Simulation summary

V2WMo2 (R-3m) / SCAN+rVV10 / electronic density of states near the Fermi level (within about 0.2 eV) 0.565 states/eV per atom